Simulation summary

Zn2BiVO6 in P-1, #2, point defect P(O) (site 1 of 6), on 1 of 24 sublattice sites
functional: r2SCAN+D3(BJ)-ATM
net spin magnetisation per cell: 1 μ_B
highest spin moment of any atom: 0.380 μ_B

Tl2O2ClBr in Pmm2, Se substituting for Br, 1 in 4
functional: r2SCAN+D4
net spin magnetisation per cell: 1 μ_B
highest spin moment of any atom: 0.716 μ_B

La2CrO6 in C2/c, N substituting for O (site 3 of 3), 1 in 24
functional: optB88-vdW
net spin magnetisation per cell: 1 μ_B
highest spin moment of any atom: 0.815 μ_B

Ba2RuN2 in I4/mmm, #139, neutral point defect Ru(i), 25 atoms/cell
functional: DFT-PBEsol
remark: doubtful: the moment doesn't fit the electron count, so bands are partly filled on this k-mesh
net spin magnetisation per cell: 1.135 μ_B
highest spin moment of any atom: 0.235 μ_B

orthorhombic CuGeO3 in Pmma, Pd substituting for Ge, 25% Pd
functional: DFT-PBEsol
remark: not the ground state
net spin magnetisation per cell: 0.000 μ_B
highest spin moment of any atom: 0.000 μ_B

silicon carbide (SiC) in P3m1, #156, point defect Ni(Si) (site 5 of 5), on 1 of 35 sublattice sites
functional: HLE17
net spin magnetisation per cell: 2.051 μ_B
highest spin moment of any atom: 0.918 μ_B

Rb2FeSe2O6 in R-3m, #166, neutral point defect Fe(Se), 44 atoms/cell
functional: r2SCAN+rVV10
net spin magnetisation per cell: 22 μ_B
highest spin moment of any atom: 3.745 μ_B

alpha-zinc orthovanadate, point defect Sn(V), on 1 of 4 sublattice sites
functional: optB88-vdW
remark: doubtful: the moment doesn't fit the electron count, so bands are partly filled on this k-mesh
net spin magnetisation per cell: 0.829 μ_B
highest spin moment of any atom: 0.152 μ_B

BaTa6O16 in Amm2, #38, point defect P(O) (site 4 of 10), on 1 of 32 sublattice sites
functional: r2SCAN+D3(BJ)
net spin magnetisation per cell: 1 μ_B
highest spin moment of any atom: 0.481 μ_B

Sr4Zn3SF13 in P-62m, #189, intermediate pair
functional: DFT-r2SCAN
net spin magnetisation per cell: 2 μ_B
highest spin moment of any atom: 0.595 μ_B

triiron aluminide (Fe3Al) in Fm-3m, #225, point defect Cd(Fe) (next to 8 Fe), on 1 of 24 sublattice sites
functional: DFT-PBEsol
remark: doubtful
net spin magnetisation per cell: 43.9 μ_B

GaNbO4 in I-4, Mo substituting for Nb, 1 in 4
functional: DFT-r2SCAN
net spin magnetisation per cell: 1 μ_B

scheelite-type YVO4 in I41/a, neutral Y vacancy, 24-atom cell
functional: DFT-r2SCAN
net spin magnetisation per cell: 3 μ_B
highest spin moment of any atom: 0.433 μ_B

InGa3P2As2 in R3m, #160, neutral point defect Ga(P) (site 3 of 4), 48 atoms/cell
functional: BLYP
remark: doubtful
net spin magnetisation per cell: 0.296 μ_B
highest spin moment of any atom: 0.066 μ_B

cubic double perovskite strontium aluminum tantalate, point defect Zn(Al), on 1 of 4 sublattice sites
functional: RS-DDH
remark: doubtful
net spin magnetisation per cell: 1 μ_B

rhombohedral Bi2Se3 in R-3m, Gd substituting for Bi, 1 in 14
functional: rVV10
net spin magnetisation per cell: 7 μ_B
highest spin moment of any atom: 6.903 μ_B

AgTaF6 in P42/mcm, Sn substituting for Ta, 1 in 4
functional: DFT-r2SCAN
remark: doubtful
net spin magnetisation per cell: 1 μ_B

CsCrSe2 in R-3m, #166, neutral point defect V(Se), 52 atoms/cell
functional: DFT-PBEsol
net spin magnetisation per cell: 41 μ_B
highest spin moment of any atom: 3.283 μ_B

KLi2SbSe4 in I-42m, Bi substituting for Se, 1 in 16
functional: DFT-r2SCAN
remark: doubtful
net spin magnetisation per cell: 0.333 μ_B
highest spin moment of any atom: 0.104 μ_B

zirconium germanate (ZrGeO4) in C2/c, #15, point defect Ta(Zr), on 1 of 4 sublattice sites
functional: DFT-PBEsol
remark: doubtful: it relaxed to a cell whose proportions differ from the given one's by over 8%
net spin magnetisation per cell: 0.988 μ_B
highest spin moment of any atom: 0.611 μ_B

β-bismuth tantalate, point defect Ir(Ta) (site 1 of 2), on 1 of 4 sublattice sites
functional: DFT-PBEsol
remark: doubtful: the moment doesn't fit the electron count, so bands are partly filled on this k-mesh
net spin magnetisation per cell: 1.836 μ_B
highest spin moment of any atom: 0.702 μ_B

SnSi11 in Pm, #6, neutral point defect V(Si) (site 8 of 11), 24 atoms/cell
functional: DFT-r2SCAN
remark: doubtful
net spin magnetisation per cell: 0.296 μ_B
highest spin moment of any atom: 0.029 μ_B

BiSeI in P21/m, Te substituting for I, 1 in 8
functional: mBEEF
remark: doubtful
net spin magnetisation per cell: 0.334 μ_B
highest spin moment of any atom: 0.125 μ_B

scheelite-type UGeO4, neutral point defect Ge(U), 24 atoms/cell
functional: MVS
net spin magnetisation per cell: 4 μ_B
highest spin moment of any atom: 1.739 μ_B

monoclinic BaIrO3 in C2/m, Sb substituting for Ir (site 3 of 4), 1 in 6
functional: HISS
net spin magnetisation per cell: 2 μ_B
highest spin moment of any atom: 0.899 μ_B

Ca2NI in P6_3/mmc, #194, point defect La(Ca), on 1 of 16 sublattice sites
functional: DFT-HSE06
remark: doubtful
net spin magnetisation per cell: 0.500 μ_B
highest spin moment of any atom: 0.050 μ_B

Li2ScRhO4 in P2/m, Co substituting for Li (site 2 of 2), 1 in 8
functional: PBEsol+SOC
net spin magnetisation per cell: 2.014 μ_B
highest spin moment of any atom: 2.169 μ_B
highest atom-resolved orbital moment mL in absolute value: 0.111 μ_B

MnPt2Se6, neutral point defect Se(Pt) in a sheet, 27 atoms/cell
functional: DFT-PBEsol
net spin magnetisation per cell: 9 μ_B
highest spin moment of any atom: 2.998 μ_B

YSc3In3N7 in Cm, neutral In vacancy (site 1 of 3), 42-atom cell
functional: DFT-r2SCAN
remark: doubtful: the moment doesn't fit the electron count, so bands are partly filled on this k-mesh
net spin magnetisation per cell: 2.852 μ_B
highest spin moment of any atom: 0.432 μ_B

Ca6TiO8 in Fm-3m, neutral Ti-on-Ca antisite, 30-atom cell
functional: revPBE0
net spin magnetisation per cell: 2 μ_B
highest spin moment of any atom: 0.918 μ_B

MnIrPt2 in P4/mmm, neutral Mn-on-Ir antisite, 32-atom cell
functional: HSE12s
remark: doubtful: the run may have ended in a false, metastable or unconverged electronic or spin state
net spin magnetisation per cell: 5.035 μ_B

NbCl3Br in C2/m, neutral Br interstitial, 30-atom cell
functional: r2SCAN+D3(BJ)
net spin magnetisation per cell: 1 μ_B
highest spin moment of any atom: 0.387 μ_B